Q: What does r²SCAN on HSE06 geometries give for a Ti dopant on an Y site in cubic O3Y2 in Ia-3 (charge 0, spin 1/2, on the Y site with 6 O at a mean 2.28 Å, about S6 symmetry, nucleus: Ti with 6 O at 2.14 to 2.16 Å, part of the defect and with the most spin) (remark: transition-metal guests' couplings missed their lab check; the orbital term is left out, and may be large; in a test radical the isotropic part was over 25% off the all-electron value)?
A: The axial component of the ⁴⁷Ti hyperfine tensor, (A∥ − a_iso)/2 is -14.8 MHz.

Q: What does r²SCAN on HSE06 geometries give for a Ti dopant on an Al site next to a Ga dopant on an Al site in 2H-AlN (charge 0, spin 1/2, about C1 symmetry, nucleus: Ti with 4 N at 1.96 to 2.05 Å, part of the defect and with the most spin) (remark: transition-metal guests' couplings missed their lab check; the orbital term is left out, and may be large; in a test radical the isotropic part was over 25% off the all-electron value)?
A: The axial component of the ⁴⁷Ti hyperfine tensor, (A∥ − a_iso)/2 is 13.7 MHz.

Task: estimate the PBEsol on HSE06 geometries result for Tc on Ti's site in rutile TiO2 in P42/mnm (charge -1, spin 1, about D2h symmetry, nucleus: Ti with 6 O at 1.93 to 1.99 Å, 3.58 Å from the atom with the most spin, mean of 4 alike) (remark: hardly checked against measurements for such a metal; the orbital term is left out, and may be large).
Answer: axial component of the ⁴⁷Ti hyperfine tensor, (A∥ − a_iso)/2 -0.34 MHz

Q: What does r²SCAN on HSE06 geometries give for a Ti dopant on a Si site next to a P dopant on a C site in 4H-CSi (4H polytype, charge 0, spin 1/2, on the quasi-cubic site of C and the quasi-cubic site of Si, about Cs symmetry, nucleus: Ti with 4 C at 1.97 to 2.40 Å, 1 P at 2.36 Å and 1 Si at 2.63 Å, part of the defect and with the most spin) (remark: transition-metal guests' couplings missed their lab check; not fully relaxed; the orbital term is left out, and may be large; in a test radical the isotropic part was over 25% off the all-electron value)?
A: The axial component of the ⁴⁷Ti hyperfine tensor, (A∥ − a_iso)/2 is 9.40 MHz.

Task: estimate the DD-PBE0 on HSE06 geometries result for a Ti dopant on a Ga site in ZB AsGa (charge -1, spin 1, about Td symmetry, nucleus: Ti with 4 As at 2.54 Å, part of the defect and with the most spin) (remark: transition-metal guests' couplings missed their lab check; the orbital term is left out, and may be large).
Answer: axial component of the ⁴⁷Ti hyperfine tensor, (A∥ − a_iso)/2 0.00 MHz